DFT results

Compound & Space group & Case & Theory & Result \\
\hline
Nb2IrPd & P4/mmm & (110) surface, 4.0 Å film & r2SCAN & workfunction 4.2 eV \\
Cs₄AuBr₃ & Cmmm & neutral vacant Au site, simulation box of 32 atoms & HSE06 & mean outward NN displacement Δr around the defect 0.017 Å; maximum atomic displacement in the host lattice 0.022 Å \\